Computed values

Within r2SCAN with the coupling to phonons, B2 YAg is found to have a r2SCAN electronic specific heat coefficient γ, including any spin-orbit correction of 3.53 mJ/(mol K²).
orthorhombic DyNi2Ga (Pna21, no. 33) was studied in r²SCAN, where its modulus of rigidity equals 42 GPa and its elastic modulus equals 114 GPa.
Ho2NiSi (Amm2) was studied in r²SCAN, where its enthalpy of formation equals -0.7 eV atom⁻¹.
Within r²SCAN, tetragonal MnCo8 (I4/mmm, no. 139) is found to have a mass per unit volume of 8.73 g/cc, a cohesive energy per atom of 4.54 eV atom⁻¹ and a density of states at the Fermi energy of 0.58 per eV per atom.